First-principles data

Compound & Symmetry & Case & observed & Method & Remark & Highest spin magnetic moment among all atomic sites [Bohr magnetons] \\
\hline
potassium iron chloride KFeCl4 & P2_1/c & (0 0 1) face, 9.7 Å film & - & r2SCAN meta-GGA & - & 3.900 \\
chalcocyanite (CuSO4) & - & - & ordered moment = 0.8 μB (CuSO4 type, for Cu, neutron diffraction) & r²SCAN+D3(BJ)-ATM & not the ground state & 0.744 \\
indium palladium antimonide In15PdSb16 & I-43m & - & - & DFT-LDA & doubtful & 0.002 \\
barium gadolinium chloride BaGdCl5 & C2/c & - & - & DFT (PBEsol) & - & 6.932 \\